formula & system & method & remark & Arrhenius desorption energy E$_{des}$ of the gaseous product, T = 250 °C [eV] & base-10 logarithm of the product desorption rate constant in s⁻¹ at 250 °C \\
\hline
a-SiO$_2$ with an OH site density of 4.1 sites/nm² & reaction Ru(tmm)(CO)3 → Ru(tmm)(CO)2* + CO (Ru(tmm)(CO)3 = tricarbonyl(trimethylenemethane)ruthenium) at a full inhibitor layer of butanoic acid (bound by nPrCOOH + OH* → C4H7O2* + H2O; 3.4 per nm²), 1.45 nm² cell, gas at 10 Pa & transition-state theory on optB88-vdW//r2SCAN+rVV10 & not checked against measurements; one patch of a glass that a learned potential made; the separated products may be too high; the slab has a lower form; with estimated vibrations & 0.38 & 11.5 \\